[r2SCAN+rVV10] V(110) on Ti2N(101) (anti-rutile structure): work of separation = 3.99 J/m², work of adhesion (at most twice the metal's surface energy) = 3.99 J/m², contact angle = 68.7 degrees, spacing = 1.70 Å
[r2SCAN+rVV10] Im-3m Ta(110) on Fm-3m CaF2(111) (remark: this method failed a lab check: work of separation): work of separation = 0.586 J/m²
[r2SCAN+rVV10] P4/nmm LaSF(001) on P4_2/nmc HgI2(001): work of separation = 0.218 J/m², shortest distance across = 3.54 Å, interface dipole = 0.367 eV
[r2SCAN+rVV10] P-6m2 WC(11-20) on P-31m CdAs2O6(10-10) (remark: this method failed a lab check: work of separation): work of separation = 3.45 J/m²
[r2SCAN+rVV10] Pm-3m TmIn3(111) on Pmc21 InGaN2(010) [wurtzite (10-10)] (remark: this method failed a lab check: work of separation): work of separation = 2.28 J/m²
[r2SCAN+rVV10] P-3m1 ZrS2(0001) on I4/mmm Ca4Sb2O(001): work of separation = 0.548 J/m², shortest distance across = 2.94 Å, interface dipole = 1.16 eV
[r2SCAN+rVV10] R-3 BaSnF6(11-20) on R-3 ZnPtF6(12-32): work of separation = 0.560 J/m², shortest distance across = 1.95 Å, interface dipole = -0.684 eV
[r2SCAN+rVV10] stack of two Ta2NiSe6 monolayers (remark: this method failed a lab check: work of separation): work of separation = 0.325 J/m²
[r2SCAN+rVV10] Mg(0001) on top of Nb2C(01−12) (anti-CdI2 type): work of separation = 2.46 J/m², work of adhesion (at most twice the metal's surface energy) = 1.33 J/m², contact angle = 0 degrees, spacing = 1.83 Å
[r2SCAN+rVV10] P2_13 OsSi(100) on Fd-3m Si(111), fit 2: work of separation = 3.53 J/m², shortest distance across = 2.41 Å, interface dipole = 0.221 eV
[r2SCAN+rVV10] P4/mmm Sr2Nb5O9(001) on Fm-3m SrO(100) (remark: this method failed a lab check: work of separation): work of separation = 1.10 J/m²
[r2SCAN+rVV10] R-3m TlBiTe2(01-12) on Pnma MgB4(001), fit 3: work of separation = 1.33 J/m², shortest distance across = 2.39 Å, interface dipole = 0.431 eV